Simulation summary

Crystal & Symmetry & Functional & Inverse screening length [Å⁻¹] \\
\hline
Al$_{2}$CuNaTe$_{4}$ & No. 7 & a fit to the RPA's screening (on r2SCAN's bands) & 1.12 \\
double perovskite TaAlSr$_{2}$O$_{6}$ & - & a fit to the RPA's screening (on r2SCAN's bands) & 1.47 \\
RhBO$_{3}$ & No. 167 & a fit to the RPA's screening (on r2SCAN's bands) & 1.49 \\
CuBe2GaSe4 & I-4 & a fit to the RPA's screening (on r2SCAN's bands) & 1.26 \\